Computed values

5-layer WS₂ slab with the stacking sequence AbA-CaC-AcA-CaC-AbA, bottom-up stacking notation, uppercase anions by r²SCAN+rVV10 -> lattice constant a (taken from the isolated layer and kept fixed) 3.173 angstrom
5-layer stack of MoS2 in AbA BaB AcA CaC AcA stacking, bottom-up stacking notation, uppercase anions by rev-vdW-DF2 (remark: not checked against measurements) -> lattice constant a (taken from the isolated layer and kept fixed) 3.163 angstrom, layer-layer binding energy per vdW interface 22.74 meV/Å², electrostatic potential jump from the vacuum below to the vacuum above -63.4 mV, out-of-plane polarization P_2D (positive upward) -0.561 pC/m